Task: estimate the r2SCAN+rVV10 result for rhombohedral ScCr2VS6 (R-3, No. 148).
Answer: volumetric mass density 3.55 g/cm³, ΔE vs. competing phases 9 meV atom⁻¹ and cohesive energy per atom 4.89 eV atom⁻¹

Q: What does r2SCAN+U+rVV10 give for KCo2O3 (Cc)?
A: The volumetric mass density is 4.08 g/cm³ and the ΔE vs. competing phases is 30 meV atom⁻¹.

Task: estimate the r2SCAN result for tetragonal CaLuAlO4 (I4mm, No. 107).
Answer: volumetric mass density 6.63 g/cm³, ΔE vs. competing phases 41 meV atom⁻¹ and cohesive energy per atom 6.50 eV atom⁻¹

Task: estimate the r2SCAN result for Mn2VN4 (Fd-3m).
Answer: volumetric mass density 5.25 g/cm³, ΔE vs. competing phases 96 meV atom⁻¹, cohesive energy per atom 4.96 eV atom⁻¹ and DOS at E_F 0.24 per eV per atom

Q: What does r2SCAN give for rhombohedral Ce2Mn8Al9 (R-3m, No. 166)?
A: The volumetric mass density is 4.96 g/cm³, the ΔE vs. competing phases is 44 meV atom⁻¹, the cohesive energy per atom is 3.78 eV atom⁻¹ and the DOS at E_F is 0.62 per eV per atom.

Task: estimate the r2SCAN+U result for AgNbF6 (R-3).
Answer: volumetric mass density 4.06 g/cm³

Q: What does r2SCAN give for rhombohedral Ni3Fe3Se8 (R-3m, No. 166)?
A: The volumetric mass density is 5.99 g/cm³, the cohesive energy per atom is 3.81 eV atom⁻¹ and the DOS at E_F is 0.35 per eV per atom.

Q: What does r2SCAN give for tetragonal HfTaOs6B (P4/mmm, No. 123)?
A: The volumetric mass density is 19.49 g/cm³, the ΔE vs. competing phases is 149 meV atom⁻¹, the cohesive energy per atom is 7.94 eV atom⁻¹ and the DOS at E_F is 0.91 per eV per atom.

Task: estimate the r2SCAN result for CdHfF6 (Fm-3m).
Answer: volumetric mass density 4.48 g/cm³, ΔE vs. competing phases 24 meV atom⁻¹ and cohesive energy per atom 5.05 eV atom⁻¹

Task: estimate the r2SCAN result for orthorhombic Gd2NiCuGe2 (Pmc2_1, No. 26).
Answer: volumetric mass density 8.73 g/cm³, ΔE vs. competing phases 14 meV atom⁻¹, cohesive energy per atom 4.78 eV atom⁻¹ and DOS at E_F 0.31 per eV per atom

Q: What does r2SCAN+D4 give for AlSbCl8 (Cmcm)?
A: The volumetric mass density is 2.54 g/cm³ and the ΔE vs. competing phases is 28 meV atom⁻¹.

Task: estimate the r2SCAN+rVV10 result for Bi2C40(CO3)3 (R3).
Answer: volumetric mass density 3.44 g/cm³ and DOS at E_F 0.01 per eV per atom

Task: estimate the HSE06 result for tetragonal Be3MnTe4 (I-42m, No. 121).
Answer: volumetric mass density 4.98 g/cm³

Task: estimate the r2SCAN result for cubic Ni16Cu6Si7 (Fm-3m, No. 225) (no spin).
Answer: volumetric mass density 7.74 g/cm³, cohesive energy per atom 4.83 eV atom⁻¹ and DOS at E_F 0.563 per eV per atom

Task: estimate the r2SCAN result for rhombohedral NiMnF6 (R-3, No. 148).
Answer: volumetric mass density 4.14 g/cm³, ΔE vs. competing phases -76 meV atom⁻¹ and cohesive energy per atom 4.17 eV atom⁻¹

Q: What does PBE give for orthorhombic MnFe2Co2 (Cmcm, No. 63)?
A: The volumetric mass density is 8.77 g/cm³, the ΔE vs. competing phases is 74 meV atom⁻¹, the cohesive energy per atom is 4.73 eV atom⁻¹ and the DOS at E_F is 0.89 per eV per atom.

Q: What does r2SCAN give for CuS2 (Pa-3)?
A: The volumetric mass density is 4.38 g/cm³, the ΔE vs. competing phases is 5 meV atom⁻¹, the cohesive energy per atom is 3.45 eV atom⁻¹ and the DOS at E_F is 0.48 per eV per atom.
In the lab, CuS2 (Pa-3) shows a density of 4.24 g/cm³ (pyrite type).

Q: What does r2SCAN+rVV10 give for trigonal SrCaS2 (P-3m1, No. 164)?
A: The volumetric mass density is 3.15 g/cm³ and the cohesive energy per atom is 4.95 eV atom⁻¹.

Q: What does r2SCAN+U give for monoclinic CuCoF6 (C2/m, No. 12)?
A: The volumetric mass density is 4.04 g/cm³ and the ΔE vs. competing phases is 12 meV atom⁻¹.

Q: What does r2SCAN give for orthorhombic Ti5AuN2 (Cmmm, No. 65)?
A: The volumetric mass density is 7.20 g/cm³, the ΔE vs. competing phases is 9 meV atom⁻¹, the cohesive energy per atom is 5.80 eV atom⁻¹ and the DOS at E_F is 0.55 per eV per atom.

Q: What does PBE give for rhombohedral CuB6S3 (R-3, No. 148)?
A: The volumetric mass density is 3.06 g/cm³, the ΔE vs. competing phases is 75 meV atom⁻¹ and the cohesive energy per atom is 5.16 eV atom⁻¹.

Q: What does PBE give for AgCr2S3Cl (R-3m)?
A: The volumetric mass density is 4.16 g/cm³, the ΔE vs. competing phases is 74 meV atom⁻¹ and the cohesive energy per atom is 3.68 eV atom⁻¹.

Q: What does r2SCAN give for tetragonal BaNiC2 (I-4m2, No. 119)?
A: The volumetric mass density is 4.37 g/cm³ and the cohesive energy per atom is 5.57 eV atom⁻¹.

Task: estimate the r2SCAN result for tetragonal BaLu2PtO5 (P4/mbm, No. 127).
Answer: volumetric mass density 10.44 g/cm³, ΔE vs. competing phases 47 meV atom⁻¹ and cohesive energy per atom 6.31 eV atom⁻¹